First-principles data

## corundum (Al$_2$O$_3$), pair made of carbon at the oxygen position and fluorine at the oxygen position (C$_\text{O}$–F$_\text{O}$), 0 charge state, S = 1/2, symmetry close to C1
PBEsol on HSE06 geometries results
total spin population on the Al atoms: 0.11 electrons
total spin population on the C atoms: 0.70 electrons
total spin population on the F atoms: 0.00 electrons
total spin population on the O atoms: 0.19 electrons